Calculated properties

| Compound | System | Functional | Remark | Result |
|---|---|---|---|---|
| Ru at a Σ = 13 (320)[001] symmetric tilt GB in face-centred cubic Cu | A = 0.69 nm² per solute | GGA-PBEsol | only its sign in r2SCAN was checked against measurements | free-surface minus interface segregation energy per solute atom (Rice-Wang, negative = embrittling), with the solute at its as-cleaved surface site 1.10 eV |
| Ti incorporated on an interfacial Al lattice site in a commensurate Al₃Sc(111)/Ru(0001) heterostructure | 1 solute per 0.87 nm², 3:13 surface unit cell match, twist angle 16.1°, Ru strain 2.7% and 2.7% | RPBE | the same calculation in r2SCAN missed its lab check; an idealized interface, with no sites tried inside the Ru; the conductor would break within itself first | Δ(2γ_int) per solute atom in the Rice-Wang model, solute on the Ru fracture surface (negative = embrittling) 0.26 eV |